1. gaseous OsF2⁻, quartet, anion of: osmium difluoride: ωB97X-D3(BJ) zero-point energy 0.091 eV
2. Hf silicate Hf-O bond cleavage by H₃PO₄ (Hf(OH)₃-OSi(OH)₃ cluster, water as solvent), 3 extra explicit H2O, [etchant] = 1 M, incoming ligand coordinates to the metal first: PBE0-D3(BJ)/SMD//B3LYP-D4 (remark: this method missed its lab check; in ωB97M-V/SMD it lies below a neighboring minimum, so is no barrier from that side; includes the metal's uptake of water; the metal may hold too few waters; forms with a further bridge, which can be much lower, were left out) Gibbs energy of the second transition state relative to the separated reactants (H transfer, 25 °C) -62.2 kJ/mol
3. surface reaction Ti(NH₃)Br₃_ads → Ti(NH₂)Br₃_ads + H_ads on TiN(100), N/Ti termination: harmonic transition-state theory on rev-vdW-DF2 (remark: this method missed its lab check on barriers) log10 of the forward rate constant in s⁻¹ (200 °C) 8.5, log10 of the forward rate constant in s⁻¹ (300 °C) 9.1, log10 of the forward rate constant in s⁻¹ (400 °C) 9.6, log10 of the backward rate constant in s⁻¹ (300 °C, per site at unit coverages) 3.6
4. RuCl₂* on Al-terminated RuAl(100): rev-vdW-DF2 net Bader charge on the adsorbate -2.39 e, work function change on adsorption (one adsorbate per 1.07 nm²) 0.85 eV, highest harmonic wavenumber of the adsorbate 297 cm-1
5. low-density amorphous structure of InGaZnO₄ at 5.53 grams per cubic centimetre, O atom (bonded to 2 Ga and 1 Zn; 3.09 Å from the defect) at an O vacancy holding one H (charge +1; as H on metal; the missing O was bonded to 1 In and 2 Ga; nearest metals Ga at 1.7 Å, In at 2.2 Å, Ga at 2.5 Å, Zn at 3.0 Å and Ga at 3.5 Å): LAK on r²SCAN geometries (remark: such values missed their lab check; a learned potential made the glass) quadrupole coupling C_Q of ¹⁷O 4.77 MHz
6. Hf₀.₅Zr₀.₅O₂:Ge (Pca2₁, Ge on 6.25% of cation sites), Hf₁₅Zr₁₅Ge₂O₆₄ SQS (one configuration), (111) film strained biaxially by +1%, collective polarization reversal with role reversal of polar and spacer layers: DFT (PBEsol) (remark: not checked against measurements) energy of the reversed state relative to the start, with the dopants left in place 0.1 meV per formula unit, spontaneous polarization (half the charge switched along c) 42.8 μC/cm²
7. β-Si₃N₄(0001) functionalized with NH₂ at 6.0/nm² and NH at 6.0/nm², band of the symmetric N-H stretch of hydrogen-bonded NH2 bonded to two Si (one mode per cell) at the reacting site after the step N-MoCl4* + NH3 → N-MoCl3(NH2)* + HCl (earlier: MoCl5 binds at N-H and loses Cl as HCl; one surface proton had also moved), cell area 1.5 nm²: r²SCAN+rVV10 (remark: such values missed their lab check in r2SCAN+rVV10; the product may have lower forms; rough for a hydrogen-bonded group) anharmonic wavenumber (Morse estimate) 2729 cm-1
8. dissociation of adsorbed SiH₂Cl₂ into adsorbed SiHCl₂ and H on Rh(211): RPBE//rev-vdW-DF2 (remark: it probably has a faster way to split; the saddle is mainly another motion than the bond's breaking; further bonds break past the saddle; the reactant is unbound in this method, so this means little) activation barrier from the adsorbed reactant 0.26 eV
9. (001)-oriented LaNiO₃/P4mm-PbZr₀.₅Ti₀.₅O₃/LaNiO₃ heterostructure with NiO₂-terminated electrodes under short-circuit boundary conditions, 17 cation planes thick, ending in PbO, ordered alloy, cubic perovskite LaNiO3 strained to fit the film, abrupt single-domain model: r²SCAN+rVV10 (remark: not checked against measurements; the electrode is strained by up to 5.1%) out-of-plane strain in the film's middle (relative to the bulk at the same in-plane lattice) -0.9 %
10. wurtzite beryllium oxide, nitrogen-for-oxygen substitution (N_O), neutral charge state, 1 unpaired electron, defect concentration 1 × 10²⁰ cm⁻³: PBEsol (partly with r²SCAN force constants) + T-matrix and Boltzmann transport (remark: the same calculation in r2SCAN missed its lab check; leaves out scattering by the defect's spin or reorientation) mean phonon-defect scattering rate from the force-constant change alone (3 THz) 26 ns⁻¹, mean phonon-defect scattering rate from the force-constant change alone (4 THz) 140 ns⁻¹, mean phonon-defect scattering rate from the force-constant change alone (6 THz) 250 ns⁻¹, mean phonon-defect scattering rate from the force-constant change alone (8 THz) 100 ns⁻¹, mean phonon-defect scattering rate from the force-constant change alone (12 THz) 64 ns⁻¹, mean phonon-defect scattering rate from the force-constant change alone (16 THz) 71 ns⁻¹
11. gas-phase reaction Li(dmamp) → Li + dmamp, dmamp: 1-dimethylamino-2-methyl-2-propoxo: a collision-limit estimate on ωB97M(2)//PBE0-D3(BJ) (remark: not checked against measurements) log10 of an upper bound on the high-pressure rate constant in s⁻¹ (200 °C) -28.1, log10 of an upper bound on the high-pressure rate constant in s⁻¹ (300 °C) -20.2, log10 of an upper bound on the high-pressure rate constant in s⁻¹ (400 °C) -14.6
12. cubic Si (silicon) [Fd3̄m], As_Si at the (111) CTB, q = 0, including its carrier, as in heavily doped material: PBEsol on rescaled r²SCAN geometries (VASP) (remark: not checked against measurements) segregation energy (on the site nearest the fault plane, negative if bound) -0.019 eV, segregation energy (on the lowest site near the fault, negative if bound) -0.020 eV
13. Cl at the Rh(111)/TaN(0001) coincidence interface with N-terminated WC-type TaN, area per solute 1.00 nm², supercell with 16:13 surface cells, rotation angle 13.9°, in-plane strains in TaN of 1.5% and 1.5%: r2SCAN meta-GGA (remark: not checked against measurements; an idealized interface, with no sites tried inside the TaN; the fracture surfaces are metastable; the host has moments that may be an artifact) free-surface segregation energy from a substitutional site in bulk Rh (negative if bound) (solute on the TaN fracture surface) -6.45 eV
14. a-InGaZnO (In:Ga:Zn = 5:1:3), O atom (bonded to 3 In and 1 Zn; to 3 In without the defect; 3.58 Å from the defect) at an O vacancy holding two H (charge 0; as two H on metals; the missing O was bonded to 3 In and 1 Zn; nearest metals In at 2.0 Å, In at 2.5 Å, Zn at 2.5 Å, In at 2.7 Å and In at 2.8 Å): LAK on r²SCAN geometries (remark: such values missed their lab check; a learned potential made the glass; includes a lasting rearrangement of the glass; the sign means little, as η is near 1) quadrupole coupling C_Q of ¹⁷O 3.39 MHz
15. α-quartz silica, silicon self-interstitial (Siᵢ), μ_tot(q = +3) = 1 μB, μ_tot(q = +2) = 0 μB: DD-r²SCAN (remark: one charge is never the lowest (negative U); an unsure charge correction) mass-weighted displacement ΔQ between the charge states (+3/+2) 3.85 amu^½ Å, largest displacement of an atom between the charge states (+3/+2) 0.28 Å
16. SiCl₂OC(CH₃)(CHC(CH₃)(O)) surface species on Co/Si-terminated CoSi(100): optB88-vdW//rev-vdW-DF2 (remark: the same calculation in rev-vdW-DF2 missed its lab check) formation energy (against CH4(g), H2O(g), SiH4(g), HCl(g) and H2(g)) 0.11 eV
17. the gas-phase dissociative ionization e⁻ + ZnEt(nPr) → Zn(nPr)⁺ + C2H5 + 2 e⁻: CCSD(T)//ωB97X-D3(BJ) (remark: not checked against measurements) thermochemical threshold energy at 0 K 9.75 eV
18. porous OSG (SiCOH) with CH3/Si = 2/3 (Si₂₇C₁₈O₄₅H₅₄ cell), one CO2 molecule: transition-state theory on r²SCAN+rVV10 (remark: not checked against measurements; the glass is a bond-switching model; uncertain by an order of magnitude or more; a real film may be far more permeable; in some cells the gas only turns or shifts at the saddle, or the top is approximate, as no saddle converged, or a lower path may be missing, or one of the path's saddles is unconfirmed, so the barrier may be too low) log10 of the permeability in mol/(m s Pa) (dilute gas, 200 °C, median over 5 cells) -12.0, log10 of the permeability in mol/(m s Pa) (dilute gas, 400 °C, median over 5 cells) -12.4
19. baddeleyite-type hafnium oxide, erbium-for-hafnium substitution (Er_Hf), under the most favourable growth conditions for the dopant, Δμ_Er = -8.1 eV and Δμ_Hf = -9.21 eV relative to the elemental phases: r²SCAN with HSE06 band edges (remark: the guest's 4f shell is frozen; not checked against measurements) formation energy with Fermi level at valence band top (charge +1) 1.39 eV, formation energy with Fermi level at valence band top (charge -1) 2.64 eV, formation energy with Fermi level in mid gap -0.20 eV
20. dissociation of adsorbed SiH₂F₂ into adsorbed SiHF₂ and H on Ir(211): optB88-vdW//rev-vdW-DF2 (remark: the same calculation in rev-vdW-DF2 missed its lab check; it probably has a faster way to split; the saddle is mainly another motion than the bond's breaking) activation barrier from the adsorbed reactant 0.07 eV, energy of the transition state relative to the gas-phase reactant -0.31 eV
21. NiAl (CsCl structure) Σ3 (112)[11̄0] STGB containing Cl substituted for Al, areal solute density 2.49 atoms/nm²: PBEsol + Landauer transport (remark: the same calculation in r2SCAN missed its lab check on pure metals' clean boundaries; may not be converged) specific resistance added to the clean boundary's 0.302 fΩ m², specific resistance 0.583 fΩ m², mean electron reflection probability 38.0 %, Landauer conductance per area 0.6516 ×10¹⁵ S/m²
22. aqueous reaction H2O2 + H14Si9 (SMILES [SiH2]1[SiH]2[SiH2][SiH]3[SiH2][SiH]1[SiH2][SiH]3[SiH2]2) → H2O + H14OSi9 (SMILES O[Si]12[SiH2][SiH]3[SiH2][SiH]([SiH2][SiH]1[SiH2]3)[SiH2]2), undissociated solutes at 1 mol L⁻¹ in pure water, no explicit solvent molecules: DLPNO-CCSD(T)/CBS//B3LYP-D4 plus ωB97M-V/SMD solvation (remark: checked against only a few measurements) Gibbs energy of reaction at 25 °C -404.3 kJ/mol
23. a-InGaZnO (In:Ga:Zn = 3:2:1), O atom (bonded to 3 In and 1 Zn; 3.81 Å from the defect) at an O vacancy (charge 0; the missing O was bonded to 2 In and 2 Ga; nearest metals In at 2.1 Å, In at 2.1 Å, Ga at 2.1 Å, Ga at 2.4 Å and In at 3.5 Å): r2SCAN meta-GGA (remark: such values missed their lab check; a learned potential made the glass) quadrupole coupling C_Q of ¹⁷O 3.81 MHz, field-gradient asymmetry η 0.61
24. gas-phase ligand exchange Rh(MeCp)(chd) + AlH3 → RhH(chd) + AlH2(MeCp), chd: 1,3-cyclohexadiene: ωB97X-D3(BJ) reaction entropy at 298 K and 1 bar 56.1 J/(mol K), zero-point contribution to the reaction enthalpy 2.8 kJ/mol